Calculated properties

| crystal | space group | system | method | atomic volume [A^3/atom] |
|---|---|---|---|---|
| Bi2Ge2O7 | Fd-3m | +1.2% uniaxial strain along [001] | PBEsol | 12.0 |